DFT results

Crystal  System  Theory  Remark  Result
amorphous SiO2 with 4.1 OH per nm²  band of the rock of CH3 bonded to Si (mixed with the symmetric Si-O stretch of O bonded to two Si; the 2nd highest in wavenumber of 3 such; 2 modes per cell) at the reacting site after the step O-H* + O-SiMe2(NMe2)* → (O)2SiMe2* + HNMe2 (earlier: SiMe2(NMe2)2 binds at O-H and loses NMe2 as HNMe2), 1.5 nm² cell  r²SCAN+rVV10  such values missed their lab check in r2SCAN+rVV10; one small patch, and a learned potential made the glass; the product may have lower forms  harmonic vibrational frequency of the band's lowest mode 747 cm⁻¹; maximum harmonic wavenumber among the band's modes 765 cm⁻¹
Si(001)-(2×1) surface terminated with hydrogen except at the reaction site  band of the rock of GeH3 bonded to Si (mixed with the motion of the slab's own bonds; 4 modes per cell) at the reacting site after the step Ge2H6(g) → GeH3* + GeH3* (at the two atoms of one dimer (bare Si and bare Si)), simulation cell of 2.4 nm²  r²SCAN+rVV10  the product may have lower forms  harmonic vibrational frequency of the band's lowest mode 461 cm⁻¹; maximum harmonic wavenumber among the band's modes 483 cm⁻¹
amorphous Si3N4 with 4.3 F and 4.3 NH per nm²  band of the Si-F stretch of F bonded to Si (the lower in wavenumber of 2 such; 4 modes per cell), simulation cell of 1.2 nm²  r²SCAN+rVV10  such values missed their lab check in r2SCAN+rVV10; one small patch, and a learned potential made the glass; less sure, as it couples to atoms that were held  harmonic vibrational frequency of the band's lowest mode 848 cm⁻¹; maximum harmonic wavenumber among the band's modes 889 cm⁻¹; harmonic frequency (E ⊥ surface) 878 cm⁻¹; ν̃_harm for in-plane polarised light 871 cm⁻¹
hydroxyl-covered (0001) face of alpha-Al2O3 with 15.3 bridged OH groups/nm²  band of the bend of OH bonded to two Al (mixed with the bend of OH bonded to two Al and Mo; the 2nd highest in wavenumber of 4 such; 2 modes per cell) at the reacting site after the step O-H* + MoOCl4 → O-MoOCl3* + HCl, simulation cell of 1.4 nm²  r²SCAN+rVV10  such values missed their lab check in r2SCAN+rVV10; the product may have lower forms  harmonic vibrational frequency of the band's lowest mode 929 cm⁻¹; maximum harmonic wavenumber among the band's modes 933 cm⁻¹
AlN(10-10) passivated with one NH2 group on every outermost Al and one H atom on every outermost N  band of the C-H stretch of CH3 bonded to N (the highest in wavenumber of 3 such; 3 modes per cell) at the reacting site after the step N-H* + Hf(NMe2)4 → N-Hf(NMe2)3* + HNMe2, simulation cell of 0.9 nm²  r²SCAN+rVV10  noisy force constants; the product may have lower forms  harmonic vibrational frequency of the band's lowest mode 3080 cm⁻¹; maximum harmonic wavenumber among the band's modes 3102 cm⁻¹